Simulation summary

According to GLLB-SC, GaBP2 in P3m1 has an average electron effective mass of 0.31 m_0. At the DFT-PBEsol level, ScLuPCl in R3m, #160 shows an enthalpy of formation of -1.51 eV per atom. At the r²SCAN+rVV10 level, a neutral selenium-on-palladium antisite (Se_Pd) in orthorhombic PdSe2 (calculated in a cell of 24 atoms) shows a density of states within about 0.4 eV of the Fermi energy of 0.547 states/eV per atom. At the DFT-PBE level, the (100) surface of HfO2 in P42/nmc (5.3 Å film) shows a calculated E_gap of 2.45 eV. Measurements on bulk HfO2 (amorphous) find a band gap of 5.7 eV (electron energy loss spectroscopy). According to DFT-r2SCAN, TaNb2C3 in P2/m has a density of states within about 0.4 eV of the Fermi energy of 0.332 states/eV per atom. At the DFT-PBE level, NbHfC2 in P-6m2, #187 shows a single-crystal elastic constant C13 of 179.9 GPa, a single-crystal elastic constant C33 of 427.0 GPa, a single-crystal elastic constant C44 of 145.3 GPa, a ν (Hill average) of 0.262, a polycrystalline longitudinal sound velocity of 6.674 km s⁻¹ and a S-wave velocity of the polycrystalline material of 3.788 km s⁻¹. At the DFT (LDA) level, the (11-20) surface of SrCdF4 in R-3m (4.0 Å film) shows an ionization energy of 7.23 eV. At the DFT-HSE06 level, Ag3Ca3AsP2 in P3, #143 (remark: doubtful: the step to a band edge, which was taken from another method's bands, may not hold here) shows a calculated largest Eg near the Fermi energy of 0.341 eV and a calculated energy of the lowest unoccupied state relative to the highest occupied state of 0.341 eV. At the DFT-PBE level, the (11-20) face of NiAuSb2 in P-3m1, #164 (6.3 Å thick) shows a calculated E_gap of 0.00 eV. According to rev-vdW-DF2, a sheet of AsN in Cmc21 (2 layers) has a mean NN distance of 1.910 Å, a thickness t measured between outermost atomic centres of 7.264 Å and a mean interlayer d-spacing of 5.087 Å. At the DFT-PBEsol level, the (001) face of bronze-phase TiO2 (6.3 Å thick) shows a mean NN distance of 1.855 Å, a z_max − z_min of the slab's atomic positions of 4.606 Å and a shortest interatomic distance of 1.792 Å. At the PBE+D4 level, the (110) face of Heusler InCu2La (4.8 Å thick) shows a density of states within about 0.2 eV of the Fermi energy of 0.674 states/eV per atom. At the PET-MAD-S 1.6 (machine-learned potential) level, Al3CuPt in P3m1, #156 shows a compression modulus of 125 GPa. At the DFT-PBE level, Sc2B2S5O in C2 shows an atomic volume of 17.6 A^3/atom. At the DFT-PBEsol level, the (001) surface of clinopyroxene MgGeO3 in C2/c (10.2 Å film) shows a mean NN distance of 1.807 Å, a z_max − z_min of the slab's atomic positions of 9.068 Å and a shortest interatomic distance of 1.721 Å. According to rev-vdW-DF2, a 2D slab of β-V2O5 in P21/m, #11 (thickness of 2 layers) has an average electron effective mass of 0.68 m_0. According to RPBE, a neutral antimony-site vacancy (V_Sb) in GaSr2SbO6 in I4/m, #87 (calculated in a cell of 40 atoms) has a total magnetic moment per cell of 5.002 μB and a largest single-site spin moment (m_max) of 0.553 μB. At the DFT-PBEsol level, VTaBe2B2 in P-6m2, #187 shows a density of states within about 0.4 eV of the Fermi energy of 0.160 states/eV per atom. According to DFT (LDA), the (110) face of Ni2PtFe in Pmmm, #47 (4.1 Å thick) has a work function Φ of 5.51 eV. According to PET-OMat-S (machine-learned potential), ordered AlAs0.75P0.25 in P-43m, #215 has an atomic volume of 22.8 A^3/atom. At the optB88-vdW level, gallium at the indium position (Ga_In) (7-fold site) in In7Pt3 in Im-3m, #229 (doped with 7.14% gallium) (remark: doubtful) shows a density of states within about 0.4 eV of the Fermi energy of 0.294 states/eV per atom. According to DFT-PBEsol, the (110) face of gamma-AgMgSb (9.2 Å thick) has a density of states within about 0.2 eV of the Fermi energy of 0.143 states/eV per atom. According to DFT-PBEsol, N substituting for O (next to 3 Cu and 1 Zn) in CuZnO2 in P3m1 (1 in 18) has a lattice constant a of 3.176 Å, a lattice constant c of 5.257 Å, a ⟨d⟩ from the doped site to its 4 NNs of 1.870 Å and a ΔV/V (per-atom volumes) of -0.346 %. At the SevenNet-l3i5 (machine-learned potential) level, ordered PbS0.5Te0.5 in R-3m, #166 shows an atomic volume of 31.0 A^3/atom. At the SevenNet-0 (machine-learned potential) level, a neutral C vacancy in rock-salt TaC in Fm-3m (32-atom cell, C-rich) shows a defect formation enthalpy ΔHf of 0.75 eV. At the DFT-r2SCAN level, the (11-20) face of CuBi in P63/mmc, #194 (8.8 Å thick) shows a surface energy γ of 0.58 J m-2. At the BLYP level, AlTi3O6 in R3, #146 (remark: doubtful: it includes the strain energy of another functional's geometry) shows a mixing enthalpy with respect to R-3c Al2O3 and R-3c Ti2O3 of 67.09 meV per atom. At the DFT-r2SCAN level, a 2D slab of BN shows a calculated E_gap of 5.24 eV. According to DFT-PBEsol, the (11-20) face of AlInS3 in R3c, #161 (12.6 Å thick) has an ionization energy of 6.13 eV. According to DFT-PBE, the (110) face of thortveitite-type Y2Si2O7 (16.1 Å thick) has a calculated E_gap of 4.28 eV. At the DFT-PBE level, the (110) face of SnAuNi2 in Fm-3m, #225 (6.5 Å thick) shows a density of states within about 0.2 eV of the Fermi energy of 0.635 states/eV per atom. At the PBE+D3 level, the (10-11) face of ilmenite-type SnZnO3 in R-3, #148 (8.9 Å thick) shows a surface energy γ of 1.96 J m-2.